Calculated properties

BaMoS4 (space group I4_1/a) / LAK / calculated smallest direct gap 1.550 eV
Rb2MnI4 (space group I4/mmm) / LDA (remark: not the ground state) / bulk modulus 18 GPa
MgPdO3 (space group P6_3/mmc) / r2SCAN / mean electron effective mass 1.57 m_e
PdPtSe2O6 (space group P-1), -2% uniaxial strain along [001] / LDA / hole mass (harmonic mean over directions) 2.133 m_e
Gd3Se2F4 (space group I4/mmm), using the Gd3S2F4 cell parameters / r2SCAN (remark: doubtful: the run may have ended in a false, metastable or unconverged electronic or spin state) / density of states within about 0.2 eV of the Fermi level 1.085 states/eV per atom / spin polarisation near the Fermi level -88.70 % / largest spin moment on one atom 6.899 μB
Cd5ZnSSe5 (space group P3m1), -3% (0001) biaxial strain / Stillinger-Weber (force field) / volume 25.1 Å³/atom
Sc3Cd2In (space group P4/mmm) / r2SCAN / density of states within about 0.2 eV of the Fermi level 0.845 states/eV per atom
TiVCr2N4 (space group Pmmm), at 2 GPa / PBEsol (remark: doubtful) / reflectance at 589 nm 55.94 % / refractive index at 589 nm 2.190 / extinction coefficient at 589 nm 3.115 / refractive index at 193 nm 2.292 / extinction coefficient at 193 nm 1.933
SrSn2NiF8 (space group P2/m) / HISS / largest spin moment on one atom 1.809 μB
In3Sc2P5 (space group R-3m) / PBEsol / calculated band gap 0.00 eV
Rb4ZrTiAs4 (space group I222) / LDA (remark: doubtful: it includes the strain energy of another functional's geometry) / formation energy -0.63 eV/atom
PdIn2Br4Cl2 (space group I4/mmm), under uniaxial strain of -1% in the [001] direction / r2SCAN / energy relative to the unstrained cell 0.173 meV/atom / uniaxial stress, positive in tension -0.140 GPa
W2RuCo5 (space group Amm2), +1.5% uniaxial strain along [010] / PET-OMat-S (machine-learned potential) / volume 12.1 Å³/atom
RaSr2PdO5 (space group Immm), under uniaxial strain of -0.8% in the [010] direction / v2-sregTM / density of states within about 0.2 eV of the Fermi level 0.253 states/eV per atom
CoPd4In3 (space group P2/m), +0.8% (001) biaxial strain / HSE12 / density of states within about 0.4 eV of the Fermi level 0.248 states/eV per atom / largest spin moment on one atom 2.002 μB
V2O5 (space group I4/mmm), on the lattice of Nb2O5 / LDA / net magnetic moment 0.00 μB/atom
Mg3CrN4 (space group C2/m) / HSEsol / calculated band gap 2.22 eV
VPt3 (space group P6_3/mmc) / r2SCAN / bulk modulus 260 GPa
HgZn4S3Se2 (space group Imm2), -1.2% biaxial strain in the (100) plane / r2SCAN / energy relative to the unstrained cell 2.563 meV/atom / mean in-plane stress, positive in tension -1.480 GPa
C6H8FNS2 (space group P4_1) / HSEsol / calculated smallest direct gap 4.800 eV
Ga2SeS (space group Cm), under uniaxial strain of -3% in the [100] direction / r²SCAN+D3(BJ) / calculated smallest direct gap 2.101 eV
Sb3InTe6 (space group R-3m), ordered R-3m structure with 17% unlike-atom pairs / rev-vdW-DF2 / volume 32.3 Å³/atom
Ba4AsTe2I (space group I4/mmm) / LAK / formation energy -1.84 eV/atom
Rb2LiNF6 (space group Fm-3m) / PBEsol / bulk modulus 49 GPa